CoRh2 in Pnma was studied in r2SCAN meta-GGA, where its shear elastic modulus equals 101 GPa and its Young's modulus equals 264 GPa.

oxovanadium(V) phosphate in P-1 was studied in r2SCAN meta-GGA, where its bulk elastic modulus equals 59 GPa.

BaZnTi2N4 in Pmma was studied in r2SCAN meta-GGA, where its atomic volume equals 15 Å³/atom.

CuSc2TaN4 in P21/m was studied in r2SCAN meta-GGA, where its heat of formation equals -1.4 eV per atom.

In experiments on SiO2 (amorphous), the mean surface energy is 0.26 J/m² (296 K, total surface energy, anhydrous, heat of solution). The (310) surface of stishovite (SiO2) in P42/mnm was studied in r2SCAN meta-GGA, where its E_surf equals 1.7 J/m2.

Within r2SCAN meta-GGA, Mn5Ni5Ga2 in Amm2 is found to have a shear elastic modulus of 67 GPa and a Young's modulus of 172 GPa.

Within r2SCAN meta-GGA, YCuZrS4 in Imma is found to have a calculated E_g of 0.1 eV.

Within r2SCAN+rVV10, Ag2ZnIn in Fm-3m is found to have a bulk elastic modulus of 97 GPa.

NaCe2Cl6 in P42/m was studied in r2SCAN+U, where its atomic volume equals 24 Å³/atom.

Within r2SCAN meta-GGA, LaNbSn2 in Cmcm is found to have an atomic volume of 27 Å³/atom.

Within r2SCAN+rVV10, LiBiS2 in R-3m is found to have a mass density of 5.49 g/cm3, an energy relative to the most stable decomposition products of -10 meV atom⁻¹ and a cohesive energy E_c of 3.44 eV per atom.

In the lab, Ti2O3 (R-3c) shows a density of 4.49 g/cm³ (corundum) and a cohesive energy of 6.666 eV per atom. Within r2SCAN meta-GGA, corundum-type Ti2O3 in R-3c is found to have a mass density of 4.63 g/cm3, an energy relative to the most stable decomposition products of -21 meV atom⁻¹, a cohesive energy E_c of 6.74 eV per atom and a density of states at the Fermi energy of 0.21 per eV per atom.

Within r2SCAN+U+rVV10, Cs2NaLuAl2V8Si14O46 in P2 is found to have an atomic volume of 14 Å³/atom.

In2VTe4 in P-3m1 was studied in r2SCAN+rVV10, where its mass density equals 5.69 g/cm3, its energy relative to the most stable decomposition products equals -5 meV atom⁻¹ and its cohesive energy E_c equals 3.38 eV per atom.

Within PBE0, Cs2LaF5 in Pnma is found to have a calculated E_g of 9.2 eV.

Within DD-r2SCANH with spin-orbit coupling, ordered Mg0.5Hg0.5Te in I-42d is found to have a calculated E_g of 1.6 eV.

Within derived from the RPA on formation and cohesion (on r2SCAN's orbitals), Ba2MoO4 in I4/mmm is found to have a RPA formation energy per O atom of -4.66 eV.

Within r2SCAN+rVV10, TaNb2Te5 in C2/m is found to have an atomic volume of 27 Å³/atom.

Within r2SCAN+U, MgFeInO4 in R3m is found to have a spin-spiral energy gain over the lowest collinear state of 12.6 meV per magnetic atom, a magnitude of the spin-spiral wave vector q of 358 ° per nm, a pitch length of the magnetic spiral of 10 angstrom and an angular deviation δθ from collinearity for the nearest twisted spin pair in the magnetic spiral of 60 degrees.

Within r2SCAN meta-GGA, Sc6MnNi in Imm2 is found to have a heat of formation of -0.1 eV per atom.

Within r2SCAN meta-GGA, the (10-10) surface of Rh7IrAl8 in R3m is found to have an E_surf of 1.9 J/m2.

SrI2 in P-3m1 was studied in HSE06 hybrid DFT, where its calculated E_g equals 4.7 eV.

Rb2Li5TlCo6W4O22 in P3 was studied in r2SCAN+U, where its heat of formation equals -1.9 eV per atom.

Li4CoFeS4 in I-4 was studied in r2SCAN meta-GGA, where its heat of formation equals -1.0 eV per atom.

Within r2SCAN meta-GGA, ordered K0.5Na0.5TiTe2 in P-3m1 (remark: the magnetic order is undecided) is found to have a maximum atomic magnetic moment μ_max of 0.92 μB, a magnetic polarization J of 0.10 T and a FM stabilisation energy against the most favourable competing order of 0.0 meV per magnetic atom.

Within r2SCAN meta-GGA, Ti2Co12P7 in P-6 is found to have a bulk elastic modulus of 232 GPa.

an A15 triniobium aluminide(321) slab was studied in DFT (PBEsol), where its E_surf equals 2.4 J/m2.

TiIr2O7 in P2/m was studied in r2SCAN+rVV10, where its maximum atomic magnetic moment μ_max equals 0.75 μB, its magnetic polarization J equals 0.05 T, its unsigned degree of spin polarisation at E_F equals 5 % and its FM stabilisation energy against the most favourable competing order equals -7 meV per magnetic atom.

Zn3Co2MnO6 in Pm was studied in r2SCAN+U (remark: the magnetic order is undecided), where its magnetic moment per atom equals 0.0 μB per atom.

Within r2SCAN meta-GGA, ScZrTiFe6 in I-4m2 is found to have a shear elastic modulus of 83 GPa and a Young's modulus of 206 GPa.

Within r2SCAN meta-GGA, ErCrCoSi2 in P4/nmm is found to have a heat of formation of -0.6 eV per atom.

TaBF8 in C2/m was studied in r2SCAN+rVV10, where its atomic volume equals 13 Å³/atom.